We ran HSE06 on r2SCAN geometries on an O atom (of a hydroxyl; neighbours In at 2.22 Å (which has 6 O), In at 2.24 Å (3 O), Zn at 2.24 Å (5 O); H at 0.967 Å; 0.97 Å from the defect) at interstitial H (charge -1; as a hydroxyl; nearest metals Zn at 2.5 Å, In at 2.5 Å, In at 2.7 Å, Zn at 2.7 Å and Zn at 2.8 Å) in a-InGaZnO4 (cooling rate 270 K/ps) (remark: such values missed their lab check; a learned potential made the glass; the structure isn't a minimum in HSE06; it may ionize in a larger cell; metals trap two of the electrons, and in HSE06 such forms are almost never as stable as charge +1; includes a lasting rearrangement of the glass) and found that its ¹⁷O quadrupolar coupling constant C_Q is -6.08 MHz and its asymmetry ηQ of the quadrupole coupling tensor is 0.34.